initially bare Cu(111), then modified (added H: 4.6 per nm²), recoil ejection of Cu from the surface, kick along the outward normal to the Cu atom, which has 9 Cu-Cu and 2 Cu-H bonds to the surface and lies 0.91 Å below the highest atom, 0.66 nm² cell at 0 K
functional: r2SCAN
mean Cu-Cu anchoring bond length, pre-kick: 2.55 angstrom
mean d_Cu-H to the surface prior to the kick: 1.74 angstrom
q_Bader of the kicked Cu (before the kick): 0.17 e
average net atomic charge (Bader) per Cu atom bonded to it before the recoil is applied: 0.04 e
average net atomic charge (Bader) per H atom bonded to it before the recoil is applied: -0.27 e